Calculated properties

Within TASK, O vacancy in the vicinity of the a-Al2O3/a-HfO2 interface (at a depth of 4.1 Å in amorphous Al2O3 from interface 1, 3-fold coordinated by Al) (remark: one site in one model; a nearby site is lower; a lower state of another sort isn't counted; a lower structure may be missing; the same calculation in HSE06 missed its lab check) is found to have an E(+2/0) − E_V, with E_V of amorphous HfO2 of 3.62 eV. Within rev-vdW-DF2, an ordered monolayer of the phosphonic acid C10H6F17O3P (R-PO(OH)2 → RPO3H* + ½ H2, R = 1H,1H,2H,2H-perfluorodecyl) on bare NiAl(110) (3.46 molecules per nm², 2 per cell) (remark: this kind of calculation missed its lab check) is found to have a SAM thickness (uncoated surface's top atom to molecules' top atom, H atoms excluded) of 15.1 Å. Within r2SCAN+rVV10, the reaction La-O + NH3 → La-NH2 + H-O of one molecule with one La-O bond in amorphous La2Hf2O7 (at one 2.43 Å bond picked for a low transition state, with the attacked La bonded to 5 O, and the leaving O to 1 Hf and 2 La at angles of 118° and 129° to the bond) (remark: a learned potential made the glass; other bonds change too) is found to have a ΔE_ZPE (free gas + empty glass → pre-reactive complex) of 0.12 eV. the dissociation of adsorbed H2O into adsorbed OH and H on F-precovered Mo(321) (10.8 F atoms per nm²) (A = 1.11 nm²) was studied in r2SCAN+rVV10//rev-vdW-DF2 (remark: not checked against measurements), where its Δ_rE for separately adsorbed species equals -0.92 eV. Within r²SCAN, a Ga atom (bonded to 4 O at 1.81 to 1.88 Å) (the higher in coupling of 2 such) in amorphous Ga-Zn oxide (Ga:Zn = 1:2) (defect-free, quenched sample 3) (remark: such values missed their lab check; a learned potential made the glass) is found to have a ⁷¹Ga C_Q of 12.0 MHz and a η_Q of 0.75. Within LAK on r2SCAN geometries, an O atom (bonded to 1 In and 3 Zn; 3.47 Å from the defect) at interstitial H (charge -1; as a hydroxyl; nearest metals Zn at 2.5 Å, In at 2.5 Å, Zn at 2.5 Å, In at 2.9 Å and Zn at 3.1 Å) in a-In-Zn-O (cation ratio In:Zn = 2:1) (remark: such values missed their lab check; a learned potential made the glass; it may ionize in a larger cell; metals trap two of the electrons, and in HSE06 such forms are almost never as stable as charge +1) is found to have a nuclear quadrupole coupling constant C_Q of ¹⁷O of -1.70 MHz. The Be_C–Be_C complex in C (space group Fd-3m) (ground-state configuration in each charge state) was studied in HSE, where its lowest principal elastic dipole moment at charge -1 and E_F = E_v (positive sign: defect expands the lattice) equals 3.6 eV, its intermediate principal value of the elastic dipole tensor (positive = expansive) for charge state -1, Fermi level at the VBM equals 23.8 eV and its largest principal elastic dipole component, q = -1, Fermi level referenced to and set at the VBM (positive sign for lattice dilation) equals 32.7 eV. Within RPBE//r2SCAN+rVV10, H/ZrN(100) with 19.1 H atoms nm⁻² adsorbed on the originally clean surface (cell area 0.84 nm²) (remark: a rebuilt layer, which a real surface needn't reach) is found to have an electronic work function of 3.31 eV and a change in surface work function compared with the surface before modification of 1.18 eV. The reaction SiH3(NiPr2) → SiH3* + NiPr2* (dissociative adsorption) on W(110), with half a layer of O in threefold hollows (2×1) (1.13 nm² cell) was studied in RPBE//r2SCAN+rVV10 (remark: r2SCAN+rVV10 missed its lab check on barriers; a barrierless path may exist), where its barrier height referenced to the adsorbed state equals 2.53 eV, its energy of the transition state above the separated reactants equals 2.75 eV, its barrier for the reverse reaction equals 0.76 eV and its overall reaction barrier, maximum energy rise from any state to a subsequent state equals 2.75 eV. Within HSE, the nitrogen-vacancy–hydrogen complex near the interface of Si3N4-capped polar GaN (3.9 Å deep in GaN, interface 1, Ga-face (0001) GaN/Si3N4) (remark: one site in one model; not checked against measurements) is found to have an energy released on binding a free H atom, with the defect in charge state +1 both before and after of 1.39 eV, an energy released on binding a free H atom, with the defect in charge state 0 both before and after of 2.41 eV, an energy released on binding a free H atom, with the defect in charge state -1 both before and after of 1.80 eV and a BE w.r.t. free H atom (positive = bound, E_F at GaN CB edge) of 2.31 eV. Within r2SCAN ΔSCF on r2SCAN+rVV10 geometries, a surface Ge atom (bonded to 2 Si and Ge, and to Hf of the adsorbate; 0.2 Å below the adsorbate-free surface's top heavy atom) beside intact adsorbed Hf(NMe2)4 on Si0.5Ge0.5(100)-p(2×2) (clean, asymmetric-dimer model) (surface coverage 0.82 nm⁻²) (remark: its lab check passed, but had no case like this; one random arrangement of the alloy; a 3p hole stands in for the 3d one; a bond of the surface opens) is found to have a Ge 3d5/2 binding energy (referenced to the vacuum level of the adsorbate-free surface, calibrated to one measured line) of 33.36 eV, a ΔE_B(Ge 3d5/2) relative to the substrate line of -0.56 eV, a ΔBE_initial(Ge 3d5/2) vs. substrate peak of -0.55 eV and a final-state (screening) contribution to the Ge 3d5/2 binding energy shift from the substrate line of -0.01 eV. Nb in place of one Ni atom 0.1 Å below the Ni/Si-terminated NiSi(010) surface (axes b < a < c) was studied in BEEF-vdW on rescaled rev-vdW-DF2 geometries (remark: the same calculation in rev-vdW-DF2 missed its lab check on pure metals), where its incorporation energy of Nb in place of Ni with respect to crystalline Nb and ferromagnetic crystalline Ni equals 0.84 eV and its E_seg (vs. equivalent site 5.0 Å deep, negative when this site is preferred) equals -1.00 eV. Within G0W0@ωB97X-D3(BJ)//ωB97X-D3(BJ), gaseous Ga(NEt2) (name: (diethylamido)gallium) (remark: not checked against measurements) is found to have a negative of the energy of occupied level 2 relative to vacuum, counted from the highest, degenerate levels grouped of 8.4 eV, a negative of the energy of occupied level 3 relative to vacuum, counted from the highest, degenerate levels grouped of 12.1 eV, a negative of the energy of occupied level 4 relative to vacuum, counted from the highest, degenerate levels grouped of 12.5 eV, a negative of the energy of occupied level 5 relative to vacuum, counted from the highest, degenerate levels grouped of 13.2 eV, a negative of the energy of occupied level 6 relative to vacuum, counted from the highest, degenerate levels grouped of 14.0 eV and a negative of the energy of occupied level 7 relative to vacuum, counted from the highest, degenerate levels grouped of 14.8 eV. An O atom (bonded to 2 Ga and 1 Zn; 3.62 Å from the defect) at interstitial H (charge +1; as a hydroxyl; nearest metals Ga at 2.4 Å, Ga at 2.4 Å, Ga at 2.8 Å, Zn at 3.0 Å and Ga at 3.1 Å) in amorphous indium gallium zinc oxide with an atomic ratio of In:Ga:Zn = 1:4:1 was studied in HSE06 on r2SCAN geometries (remark: such values missed their lab check; a learned potential made the glass), where its nuclear quadrupole coupling constant C_Q of ¹⁷O equals 5.96 MHz. Within r2SCAN ΔSCF on HSE06 geometries, a Si atom (bonded to 1 N at 1.75 Å, 1 S at 2.16 Å and 2 Si at 2.34 to 2.36 Å; bonded to the added S; 1.2 Å into the Si from the interface) at a regular Si-Si bond with added S (charge 0; 0.9 Å into the Si from the interface) in a stack of nitrided SiO2 film on the Si(001) substrate (remark: atoms' shifts narrowly missed their lab check; one small model of the interface; the frozen core made Si's shifts 12% too large in test molecules) is found to have a Si 2p CLS vs. the average BE inside defect-free Si of 1.20 eV. NiSi2 (space group Fm-3m) (fluorite structure, (001)[100] shear, other stress components relaxed) was studied in r²SCAN, where its strain energy at 19.2% shear strain equals 103.5 meV per atom, its strain energy at 20.1% shear strain equals 111.2 meV per atom, its strain energy at 21% shear strain equals 118.8 meV per atom, its strain energy at 24.5% shear strain equals 150.5 meV per atom, its strain energy at 28% shear strain equals 183.0 meV per atom and its strain energy at 31.5% shear strain equals 215.0 meV per atom.